Computed values

BaCuVTe3 (space group Cmcm) by r2SCAN+rVV10 → size of the Cu NMR quadrupolar coupling C_Q 7.64 MHz, Cu NQR frequency ν_NQR (highest line) 4.32 MHz, V_zz(V) -4.00 ×10²¹ V/m², η of the EFG at V 0.37, size of the V NMR quadrupolar coupling C_Q 5.03 MHz, V NQR frequency ν_NQR (highest line) 1.06 MHz
ZrRuGa (space group P-62m) by DFT-r2SCAN → size of the Ga NMR quadrupolar coupling C_Q 18.2 MHz, Ga NQR frequency ν_NQR (highest line) 9.46 MHz
LaGa2Ge2 (space group I4/mmm) by DFT-r2SCAN → size of the Ga NMR quadrupolar coupling C_Q 20.9 MHz, Ga NQR frequency ν_NQR (highest line) 10.4 MHz, V_zz(Ge) -10.2 ×10²¹ V/m², η of the EFG at Ge 0.00, size of the Ge NMR quadrupolar coupling C_Q 48.2 MHz, Ge NQR frequency ν_NQR (highest line) 8.03 MHz
La2Ir4Ga3Sb (space group P-4m2) by DFT-r2SCAN → size of the Sb NMR quadrupolar coupling C_Q 74.2 MHz, Sb NQR frequency ν_NQR (highest line) 22.2 MHz
ordered KI0.5Br0.5 (space group R-3m) by r2SCAN+rVV10 → size of the I NMR quadrupolar coupling C_Q 54.8 MHz, I NQR frequency ν_NQR (highest line) 16.4 MHz, V_zz(Br) -1.76 ×10²¹ V/m², η of the EFG at Br 0.00, size of the Br NMR quadrupolar coupling C_Q 13.2 MHz, Br NQR frequency ν_NQR (highest line) 6.59 MHz
LaCu2As2O4Te2 (space group C2/m) by DFT-r2SCAN → size of the Cu NMR quadrupolar coupling C_Q 6.84 MHz, Cu NQR frequency ν_NQR (highest line) 3.88 MHz, V_zz(As) -26.3 ×10²¹ V/m², η of the EFG at As 0.63, size of the As NMR quadrupolar coupling C_Q 198 MHz, As NQR frequency ν_NQR (highest line) 105 MHz
SrMg6Cu2 (space group P4/mmm) by DFT-r2SCAN → size of the Cu NMR quadrupolar coupling C_Q 9.48 MHz, Cu NQR frequency ν_NQR (highest line) 4.74 MHz
C14H8Cl2N2O2 (space group P21/c) by r2SCAN+rVV10 → size of the N NMR quadrupolar coupling C_Q 5.40 MHz, N NQR frequency ν_NQR (highest line) 4.53 MHz, V_zz(Cl) 29.8 ×10²¹ V/m², η of the EFG at Cl 0.32, size of the Cl NMR quadrupolar coupling C_Q 58.8 MHz, Cl NQR frequency ν_NQR (highest line) 29.9 MHz